When the (100) surface of Hf2RuSi2 in P4/mbm (12.5 Å film) is calculated with TM, the work function is 4.18 eV.
When BaIrNiCu in No. 160 is calculated with DFT-LDA, the N(E) within ~0.4 eV of E_F is 0.918 states/eV per atom.
When the (010) surface plane of CrAl in No. 62 (thickness t = 4.1 Å) is calculated with DFT-LDA (remark: doubtful), the work function is 4.79 eV.
We ran r²SCAN on the (001) surface plane of MnFe3Ni2 in No. 12 (thickness t = 5.2 Å) and found that its N(E) within ~0.2 eV of E_F is 0.712 states/eV per atom, its near-E_F spin polarization is -60.08 % and its largest on-site spin moment is 3.843 μB.